Computed values

the gas-phase reaction TiMeCl3 → TiMeCl2 + Cl | a collision-limit estimate on CCSD(T)//PBE0-D3(BJ) (remark: not checked against measurements) | log10(k∞,max/s⁻¹) at 200 °C: -28.0 | log10(k∞,max/s⁻¹) at 300 °C: -20.1 | log10(k∞,max/s⁻¹) at 400 °C: -14.5
the gas-phase reaction Rh(allyl)(chd) → Rh(chd) + allyl, chd: 1,3-cyclohexadiene | a collision-limit estimate on r2SCAN-D4//PBE0-D3(BJ) (remark: not checked against measurements; a structure keeps a stray imaginary mode) | log10(k∞,max/s⁻¹) at 200 °C: -17.4 | log10(k∞,max/s⁻¹) at 300 °C: -10.8 | log10(k∞,max/s⁻¹) at 400 °C: -6.2
gas-phase reaction [Ga(NEt2)3]2 → 2 Ga(NEt2)3 | a collision-limit estimate on PBE0-D3(BJ) (remark: not checked against measurements) | log10(k∞,max/s⁻¹) at 200 °C: 6.9 | log10(k∞,max/s⁻¹) at 300 °C: 9.5 | log10(k∞,max/s⁻¹) at 400 °C: 11.2
gas-phase reaction Ru(CO)4(CNMe) → Ru(CO)3(CNMe) + CO, CNMe: methyl isocyanide | a collision-limit estimate on ωB97M(2)//PBE0-D3(BJ) (remark: not checked against measurements) | log10(k∞,max/s⁻¹) at 200 °C: 3.4 | log10(k∞,max/s⁻¹) at 300 °C: 6.0 | log10(k∞,max/s⁻¹) at 400 °C: 7.8
gas-phase reaction Hf(nBu)Cl3 → HfCl3 + nBu | a collision-limit estimate on CCSD(T)//PBE0-D3(BJ) (remark: not checked against measurements) | log10(k∞,max/s⁻¹) at 200 °C: -14.4 | log10(k∞,max/s⁻¹) at 300 °C: -8.5 | log10(k∞,max/s⁻¹) at 400 °C: -4.3
the gas-phase reaction NbCl4(NH2) → NbCl4 + NH2 | a collision-limit estimate on ωB97M-V//PBE0-D3(BJ) (remark: not checked against measurements) | log10(k∞,max/s⁻¹) at 200 °C: -10.9 | log10(k∞,max/s⁻¹) at 300 °C: -5.8 | log10(k∞,max/s⁻¹) at 400 °C: -2.3
the gas-phase reaction Cu(OH) → Cu + OH | a collision-limit estimate on PBE0-D3(BJ) (remark: not checked against measurements) | log10(k∞,max/s⁻¹) at 200 °C: -16.5 | log10(k∞,max/s⁻¹) at 300 °C: -10.9 | log10(k∞,max/s⁻¹) at 400 °C: -7.0
gas-phase reaction GaMe2(OtBu) → GaMe2 + OtBu | a collision-limit estimate on CCSD(T)//PBE0-D3(BJ) (remark: not checked against measurements) | log10(k∞,max/s⁻¹) at 200 °C: -26.5 | log10(k∞,max/s⁻¹) at 300 °C: -18.5 | log10(k∞,max/s⁻¹) at 400 °C: -12.9